First-principles data

Task: estimate the DFT-PBEsol result for the (0 1 0) face of AuAg4Al intermetallic in Cmmm (t_film = 12.5 Å) (remark: doubtful).
Answer: workfunction 4.45 eV